First-principles data

r2SCAN+rVV10 predicts that the reaction N-H* + MoCl5 → N-MoCl4* + HCl at a full inhibitor layer of benzoic acid (bound by PhCOOH + NH2* → C7H5O2* + NH3; 4.3 per nm²), less one molecule per cell, on amorphous Si3N4 with 4.3 NH2 and 4.3 NH per nm² (1.16 nm² cell) (remark: one patch of a glass that a learned potential made; the slab has a lower form) has a reacting Mo-N distance at the transition state of 1.97 angstrom, a reacting N-H distance at the transition state of 1.49 angstrom, a reacting Mo-Cl distance at the transition state of 2.68 angstrom and a reacting H-Cl distance at the transition state of 1.43 angstrom.

r2SCAN+rVV10 gives the reaction [C5H14NSi]* + Mo(NMe2)4 → NMe2* + [C5H14NSi]Mo(NMe2)3* (Mo(NMe2)4 = tetrakis(dimethylamido)molybdenum) at a full inhibitor layer of (dimethylamino)trimethylsilane (bound by SiMe3(NMe2) → SiC5H14N* + ½ H2; 2.0 per nm²) on clean (110) facet of W (supercell area of 1.48 nm²) a shorter of the two Mo-N distances involved in the reaction at the transition state of 2.55 angstrom, a longer active Mo-N distance in the transition state of 3.63 angstrom and a reacting N-W distance at the transition state of 2.30 angstrom.